Relaxed structures from a DFT study of Si on P's site at the Ga core of the Lomer edge dislocation in GaP (F-43m)

They can include metastable forms and reference structures, such as a clean host or a free molecule. Learned potentials proposed many of the starting structures, and made any amorphous part.

The defect in the dipole's cell (Ga280P279Si, charge -1), relaxed in r2SCAN:
560
Lattice="19.1433 -19.3605 -1.9294 19.1434 19.3605 1.9258 0 0 15.4207" pbc="T T T"
Ga 19.173 -17.301 -0.002
P 17.367 -15.869 -0.002
P 21.186 -15.921 -0.003
Ga 19.656 -11.772 -0.002
Ga 23.493 -11.809 -0.005
Ga 15.908 -11.67 -0.001
Ga 12.146 -11.505 -0.001
P 25.486 -10.451 0.001
P 21.592 -10.389 -0.002
P 10.207 -10.254 -0.001
P 14.077 -10.261 -0.001
P 17.82 -10.337 -0.002
Ga 8.294 -6.411 -0.001
Ga 12.119 -6.411 -0.001
Ga 15.869 -6.306 -0.002
Ga 19.59 -6.22 -0.002
Ga 23.446 -6.208 -0.003
Ga 27.377 -6.13 -0.003
Ga 31.324 -6.131 -0.003
P 10.206 -5.16 -0.002
P 6.46 -5.02 -0.002
P 13.954 -5.021 -0.002
P 17.657 -4.839 -0.002
P 21.466 -4.826 -0.002
P 25.354 -4.771 -0.003
P 33.348 -4.772 -0.003
P 29.351 -4.658 -0.003
Ga 8.994 -1.173 -0.001
Ga 11.422 -1.175 -0.001
Ga 5.329 -0.788 0.006
Ga 15.084 -0.788 0.005
Ga 1.475 -0.71 -0.001
Ga 18.94 -0.71 -0.002
Ga 22.827 -0.669 -0.002
Ga 35.875 -0.669 -0.003
Ga 26.78 -0.576 -0.003
Ga 31.922 -0.576 -0.003
P 18.79 -18.648 1.926
Ga 21.399 -14.554 1.924
Ga 17.585 -14.508 1.925
P 23.407 -13.204 1.925
P 19.544 -13.14 1.925
P 15.837 -12.995 1.926
Ga 10.207 -8.962 1.926
Ga 14.068 -8.966 1.926
Ga 17.822 -8.996 1.926
Ga 21.597 -8.999 1.925
Ga 25.48 -9.024 1.926
P 8.272 -7.704 1.926
P 12.141 -7.704 1.926
P 15.946 -7.624 1.926
P 19.689 -7.591 1.925
P 23.527 -7.61 1.926
P 27.417 -7.564 1.926
Ga 10.207 -3.88 1.926
Ga 6.578 -3.712 1.927
Ga 13.836 -3.712 1.926
Ga 17.463 -3.483 1.927
Ga 21.281 -3.45 1.925
Ga 25.22 -3.373 1.925
Ga 33.482 -3.373 1.925
Ga 29.351 -3.226 1.924
P 8.453 -2.427 1.924
P 11.96 -2.428 1.925
P 4.914 -2.131 1.93
P 15.5 -2.131 1.928
P 19.283 -2.063 1.925
P 23.142 -2.032 1.925
P 35.559 -2.032 1.924
P 27.151 -1.928 1.925
P 31.551 -1.928 1.925
Ga 7.866 1.823 1.918
Ga 12.548 1.823 1.917
Ga 3.892 2.012 1.924
Ga 16.522 2.012 1.923
Ga 20.385 2.059 1.925
Ga 24.172 2.118 1.925
Ga 34.53 2.119 1.924
Ga 27.701 2.574 1.925
Ga 31.002 2.574 1.925
P 10.207 2.987 1.945
P 5.993 3.327 1.924
P 14.421 3.327 1.923
P 18.371 3.439 1.925
P 22.191 3.491 1.926
P 25.757 3.77 1.925
P 32.945 3.77 1.925
P 29.351 4.12 1.925
Ga 8.259 7.415 1.923
Ga 12.155 7.414 1.923
Ga 16.064 7.551 1.924
Ga 19.902 7.588 1.925
Ga 23.649 7.691 1.925
Ga 27.412 7.855 1.925
P 10.207 8.879 1.928
P 14.071 8.909 1.93
P 17.965 8.97 1.926
P 21.738 9.024 1.925
P 25.48 9.1 1.925
Ga 19.968 13.14 1.926
Ga 23.688 13.054 1.925
Ga 16.112 13.152 1.926
P 18.091 14.535 1.926
P 21.9 14.521 1.925
Ga 19.173 -17.301 3.853
P 17.367 -15.869 3.853
P 21.186 -15.921 3.853
Ga 19.657 -11.772 3.853
Ga 23.494 -11.808 3.853
Ga 15.909 -11.67 3.854
Ga 12.146 -11.506 3.854
P 25.491 -10.456 3.853
P 21.593 -10.39 3.853
P 10.207 -10.254 3.854
P 14.078 -10.261 3.853
P 17.82 -10.337 3.853
Ga 8.294 -6.413 3.855
Ga 12.119 -6.413 3.854
Ga 15.87 -6.308 3.854
Ga 19.591 -6.222 3.854
Ga 23.445 -6.206 3.853
Ga 27.377 -6.129 3.853
Ga 31.324 -6.129 3.852
P 10.206 -5.161 3.854
P 6.46 -5.023 3.854
P 13.954 -5.023 3.853
P 17.658 -4.841 3.854
P 21.465 -4.825 3.853
P 25.353 -4.77 3.853
P 33.348 -4.771 3.852
P 29.351 -4.657 3.852
Ga 8.995 -1.19 3.853
Ga 11.418 -1.189 3.854
Ga 5.327 -0.791 3.855
Ga 15.086 -0.791 3.853
Ga 1.474 -0.713 3.855
Ga 18.94 -0.713 3.853
Ga 22.827 -0.67 3.853
Ga 35.875 -0.669 3.852
Ga 26.779 -0.576 3.853
Ga 31.923 -0.576 3.852
P 7.424 0.514 3.853
P 12.99 0.513 3.852
P 3.521 0.666 3.854
P 16.892 0.666 3.852
P 20.768 0.713 3.853
P 24.655 0.785 3.853
P 34.047 0.785 3.852
P 28.23 1.293 3.852
P 30.472 1.293 3.852
Ga 10.207 4.437 3.858
Ga 6.155 4.709 3.851
Ga 14.259 4.709 3.85
Ga 18.158 4.806 3.853
Ga 21.973 4.852 3.853
Ga 25.658 5.093 3.853
Ga 33.043 5.093 3.852
Ga 29.351 5.367 3.852
P 8.247 5.968 3.854
P 12.166 5.968 3.853
P 16.15 6.156 3.853
P 20.014 6.219 3.853
P 23.721 6.365 3.853
P 27.418 6.571 3.853
P 31.284 6.572 3.852
Ga 10.207 10.321 3.853
Ga 14.078 10.336 3.855
Ga 17.961 10.361 3.854
Ga 21.735 10.365 3.853
Ga 25.49 10.394 3.853
P 23.611 11.736 3.852
P 12.141 11.796 3.855
P 16.031 11.75 3.855
P 19.868 11.77 3.853
Ga 18.278 15.911 3.853
Ga 22.095 15.877 3.855
P 20.275 17.297 3.853
P 18.79 -18.648 5.781
Ga 21.399 -14.554 5.782
Ga 17.585 -14.508 5.781
P 23.407 -13.204 5.781
P 19.544 -13.14 5.781
P 15.837 -12.995 5.781
Ga 10.207 -8.963 5.782
Ga 14.068 -8.967 5.781
Ga 17.823 -8.997 5.781
Ga 21.598 -9 5.781
Ga 25.48 -9.024 5.779
P 8.272 -7.705 5.782
P 12.141 -7.704 5.782
P 15.947 -7.625 5.781
P 19.69 -7.592 5.781
P 23.527 -7.61 5.779
P 27.417 -7.565 5.779
Ga 10.207 -3.882 5.782
Ga 6.578 -3.714 5.782
Ga 13.837 -3.715 5.782
Ga 17.462 -3.483 5.781
Ga 21.28 -3.45 5.781
Ga 25.22 -3.373 5.78
Ga 33.482 -3.374 5.78
Ga 29.351 -3.226 5.78
P 8.453 -2.429 5.782
P 11.962 -2.43 5.782
P 4.918 -2.128 5.783
P 15.496 -2.129 5.781
P 19.282 -2.063 5.781
P 23.142 -2.032 5.781
P 35.56 -2.032 5.78
P 27.151 -1.928 5.78
P 31.551 -1.928 5.78
Ga 7.862 1.826 5.782
Ga 12.552 1.826 5.782
Ga 3.89 2.012 5.783
Ga 16.524 2.011 5.781
Ga 20.385 2.059 5.781
Ga 24.172 2.118 5.781
Ga 34.53 2.119 5.779
Ga 27.701 2.574 5.78
Ga 31.002 2.574 5.78
P 10.207 2.98 5.782
P 5.991 3.328 5.782
P 14.423 3.328 5.782
P 18.371 3.439 5.781
P 22.191 3.491 5.781
P 25.757 3.77 5.78
P 32.945 3.77 5.78
P 29.351 4.12 5.78
Ga 8.267 7.408 5.782
Ga 12.147 7.408 5.782
Ga 16.063 7.552 5.781
Ga 19.901 7.587 5.781
Ga 23.649 7.69 5.78
Ga 27.412 7.855 5.78
P 10.207 8.879 5.782
P 14.067 8.904 5.782
P 17.964 8.97 5.781
P 21.737 9.023 5.78
P 25.48 9.099 5.78
Ga 19.967 13.138 5.782
Ga 23.688 13.052 5.78
Ga 16.113 13.154 5.782
P 18.092 14.536 5.781
P 21.9 14.519 5.782
Ga 19.173 -17.301 7.709
P 17.367 -15.869 7.709
P 21.186 -15.921 7.709
Ga 19.656 -11.772 7.709
Ga 23.493 -11.809 7.711
Ga 15.908 -11.67 7.709
Ga 12.146 -11.505 7.709
P 25.486 -10.451 7.704
P 21.593 -10.39 7.708
P 10.207 -10.254 7.71
P 14.077 -10.261 7.709
P 17.82 -10.337 7.709
Ga 8.294 -6.413 7.71
Ga 12.118 -6.413 7.709
Ga 15.87 -6.308 7.709
Ga 19.591 -6.222 7.708
Ga 23.447 -6.209 7.708
Ga 27.377 -6.13 7.708
Ga 31.324 -6.131 7.708
P 10.206 -5.161 7.71
P 6.46 -5.023 7.71
P 13.954 -5.023 7.71
P 17.658 -4.842 7.708
P 21.467 -4.826 7.708
P 25.354 -4.771 7.708
P 33.348 -4.772 7.708
P 29.351 -4.658 7.708
Ga 8.996 -1.189 7.71
Ga 11.418 -1.19 7.711
Ga 5.327 -0.791 7.711
Ga 15.086 -0.791 7.709
Ga 1.474 -0.713 7.711
Ga 18.94 -0.713 7.709
Ga 22.827 -0.669 7.708
Ga 35.875 -0.669 7.707
Ga 26.779 -0.576 7.708
Ga 31.923 -0.576 7.708
P 7.424 0.513 7.711
P 12.99 0.513 7.711
P 3.521 0.666 7.711
P 16.892 0.666 7.71
P 20.768 0.713 7.709
P 24.655 0.785 7.708
P 34.047 0.785 7.707
P 28.23 1.293 7.708
P 30.472 1.293 7.708
Ga 10.207 4.437 7.706
Ga 6.155 4.709 7.713
Ga 14.259 4.709 7.713
Ga 18.158 4.806 7.71
Ga 21.973 4.852 7.709
Ga 25.658 5.093 7.708
Ga 33.043 5.093 7.707
Ga 29.351 5.367 7.708
P 8.247 5.968 7.71
P 12.166 5.968 7.71
P 16.15 6.156 7.71
P 20.014 6.219 7.709
P 23.721 6.365 7.708
P 27.418 6.571 7.708
P 31.284 6.572 7.707
Ga 10.207 10.321 7.711
Ga 14.078 10.336 7.708
Ga 17.96 10.36 7.709
Ga 21.735 10.364 7.708
Ga 25.489 10.393 7.708
P 23.611 11.735 7.708
P 12.141 11.796 7.709
P 16.031 11.75 7.708
P 19.867 11.768 7.709
Ga 18.278 15.91 7.709
Ga 22.096 15.878 7.709
P 20.276 17.297 7.709
P 18.788 -18.648 9.636
Ga 21.399 -14.554 9.638
Ga 17.585 -14.508 9.637
P 23.407 -13.206 9.636
P 19.543 -13.14 9.636
P 15.836 -12.995 9.637
Ga 10.207 -8.962 9.637
Ga 14.068 -8.966 9.637
Ga 17.822 -8.996 9.637
Ga 21.597 -9 9.636
Ga 25.481 -9.028 9.636
P 8.272 -7.704 9.638
P 12.141 -7.703 9.637
P 15.946 -7.624 9.637
P 19.689 -7.591 9.636
P 23.528 -7.612 9.636
P 27.417 -7.566 9.635
Ga 10.207 -3.88 9.638
Ga 6.579 -3.711 9.637
Ga 13.836 -3.712 9.637
Ga 17.464 -3.483 9.634
Ga 21.281 -3.451 9.636
Ga 25.22 -3.374 9.635
Ga 33.482 -3.374 9.635
Ga 29.351 -3.227 9.635
P 8.454 -2.427 9.639
P 11.961 -2.428 9.64
P 4.914 -2.131 9.636
P 15.5 -2.131 9.634
P 19.283 -2.064 9.637
P 23.142 -2.033 9.636
P 35.559 -2.033 9.635
P 27.151 -1.928 9.635
P 31.551 -1.929 9.635
Ga 7.866 1.823 9.646
Ga 12.548 1.823 9.646
Ga 3.892 2.012 9.641
Ga 16.522 2.012 9.639
Ga 20.385 2.059 9.637
Ga 24.172 2.118 9.636
Ga 34.53 2.119 9.635
Ga 27.701 2.574 9.635
Ga 31.002 2.574 9.635
P 10.207 2.987 9.619
P 5.993 3.327 9.64
P 14.421 3.327 9.64
P 18.371 3.439 9.637
P 22.191 3.491 9.636
P 25.757 3.77 9.635
P 32.945 3.77 9.635
P 29.351 4.12 9.635
Ga 8.259 7.415 9.641
Ga 12.155 7.414 9.641
Ga 16.064 7.551 9.639
Ga 19.902 7.588 9.637
Ga 23.649 7.69 9.636
Ga 27.412 7.855 9.636
P 10.207 8.879 9.636
P 14.071 8.909 9.633
P 17.965 8.97 9.637
P 21.738 9.023 9.636
P 25.48 9.099 9.636
Ga 19.967 13.138 9.636
Ga 23.688 13.052 9.636
Ga 16.112 13.151 9.637
P 18.091 14.534 9.636
P 21.899 14.519 9.635
Ga 19.172 -17.301 11.564
P 17.365 -15.869 11.564
P 21.183 -15.923 11.563
Ga 19.656 -11.772 11.564
Ga 23.494 -11.81 11.563
Ga 15.908 -11.67 11.564
Ga 12.146 -11.505 11.564
P 25.491 -10.458 11.563
P 21.593 -10.39 11.563
P 10.207 -10.254 11.565
P 14.077 -10.26 11.564
P 17.82 -10.337 11.564
Ga 8.294 -6.411 11.565
Ga 12.119 -6.411 11.565
Ga 15.869 -6.306 11.564
Ga 19.59 -6.22 11.564
Ga 23.446 -6.208 11.563
Ga 27.377 -6.131 11.563
Ga 31.324 -6.131 11.563
P 10.206 -5.16 11.566
P 6.46 -5.02 11.566
P 13.954 -5.021 11.566
P 17.657 -4.839 11.564
P 21.466 -4.826 11.564
P 25.354 -4.771 11.563
P 33.348 -4.772 11.563
P 29.351 -4.658 11.563
Ga 8.992 -1.174 11.565
Ga 11.42 -1.174 11.565
Ga 5.329 -0.788 11.559
Ga 15.084 -0.788 11.558
Ga 1.475 -0.71 11.566
Ga 18.939 -0.71 11.564
Ga 22.827 -0.669 11.563
Ga 35.874 -0.669 11.562
Ga 26.78 -0.576 11.563
Ga 31.922 -0.576 11.563
P 7.402 0.51 11.573
P 13.011 0.51 11.572
P 3.518 0.665 11.568
P 16.895 0.665 11.566
P 20.77 0.712 11.564
P 24.656 0.784 11.564
P 34.046 0.785 11.562
P 28.23 1.293 11.563
P 30.471 1.293 11.563
Ga 10.207 4.432 11.579
Ga 6.158 4.706 11.576
Ga 14.256 4.706 11.576
Ga 18.159 4.806 11.566
Ga 21.974 4.852 11.564
Ga 25.659 5.093 11.563
Ga 33.043 5.093 11.563
Ga 29.351 5.367 11.563
P 8.245 5.975 11.553
P 12.169 5.975 11.552
P 16.15 6.154 11.565
P 20.015 6.219 11.564
P 23.722 6.365 11.563
P 27.418 6.571 11.563
P 31.284 6.572 11.563
Ga 10.207 10.317 11.566
Ga 14.076 10.332 11.565
Ga 17.961 10.36 11.565
Ga 21.735 10.365 11.564
Ga 25.49 10.394 11.563
P 16.029 11.748 11.565
P 23.611 11.736 11.564
P 12.141 11.794 11.565
P 19.868 11.77 11.564
Ga 18.277 15.91 11.564
Ga 22.094 15.877 11.562
P 20.275 17.297 11.564
P 18.788 -18.648 13.491
Ga 21.399 -14.554 13.489
Ga 17.585 -14.508 13.491
P 23.407 -13.206 13.49
P 19.543 -13.14 13.491
P 15.836 -12.995 13.492
Ga 10.207 -8.961 13.492
Ga 14.068 -8.966 13.492
Ga 17.822 -8.995 13.492
Ga 21.597 -8.999 13.49
Ga 25.481 -9.028 13.49
P 8.272 -7.704 13.492
P 12.141 -7.703 13.492
P 15.946 -7.624 13.492
P 19.689 -7.59 13.491
P 23.528 -7.612 13.491
P 27.417 -7.566 13.49
Ga 10.207 -3.876 13.492
Ga 6.579 -3.706 13.492
Ga 13.835 -3.707 13.492
Ga 17.459 -3.478 13.491
Ga 21.28 -3.45 13.491
Ga 25.22 -3.373 13.49
Ga 33.482 -3.374 13.49
Ga 29.351 -3.227 13.49
P 8.455 -2.423 13.493
P 11.959 -2.423 13.492
P 4.916 -2.124 13.493
P 15.497 -2.125 13.492
P 19.283 -2.063 13.491
P 23.142 -2.033 13.491
P 35.559 -2.033 13.49
P 27.151 -1.928 13.491
P 31.551 -1.929 13.49
Ga 7.923 1.838 13.493
Ga 12.491 1.838 13.492
Ga 3.897 2.02 13.493
Ga 16.517 2.02 13.491
Ga 20.386 2.06 13.491
Ga 24.173 2.118 13.491
Ga 34.529 2.119 13.49
Ga 27.701 2.574 13.49
Ga 31.001 2.574 13.49
Si 10.207 2.95 13.492
P 5.996 3.307 13.493
P 14.418 3.307 13.492
P 18.375 3.437 13.492
P 22.193 3.491 13.491
P 25.758 3.77 13.491
P 32.944 3.77 13.49
P 29.351 4.12 13.49
Ga 8.266 7.4 13.493
Ga 12.148 7.4 13.492
Ga 16.064 7.551 13.492
Ga 19.901 7.588 13.492
Ga 23.649 7.691 13.491
Ga 27.412 7.855 13.491
P 10.207 8.875 13.492
P 14.066 8.902 13.492
P 17.965 8.97 13.492
P 21.738 9.024 13.491
P 25.48 9.1 13.491
Ga 19.968 13.14 13.492
Ga 23.688 13.054 13.491
Ga 16.112 13.151 13.492
P 18.091 14.535 13.492
P 21.9 14.521 13.492
P 7.402 0.51 15.413
P 13.011 0.51 15.412
P 3.518 0.665 15.419
P 16.896 0.665 15.417
P 20.77 0.712 15.419
P 24.656 0.785 15.419
P 34.046 0.785 15.417
P 28.23 1.293 15.418
P 30.472 1.293 15.418
Ga 10.207 4.431 15.405
Ga 6.158 4.707 15.409
Ga 14.256 4.706 15.408
Ga 18.159 4.806 15.417
Ga 21.974 4.852 15.419
Ga 25.659 5.093 15.418
Ga 33.043 5.093 15.418
Ga 29.351 5.367 15.418
P 8.245 5.975 15.432
P 12.169 5.975 15.432
P 16.15 6.154 15.419
P 20.015 6.219 15.419
P 23.722 6.365 15.419
P 27.418 6.571 15.418
P 31.284 6.572 15.418
Ga 10.207 10.317 15.418
Ga 14.076 10.332 15.419
Ga 17.961 10.36 15.419
Ga 21.735 10.365 15.419
Ga 25.49 10.394 15.418
P 16.029 11.748 15.42
P 23.611 11.737 15.418
P 12.141 11.794 15.42
P 19.868 11.77 15.419
Ga 18.278 15.911 15.419
Ga 22.099 15.882 15.419
P 20.275 17.297 15.419
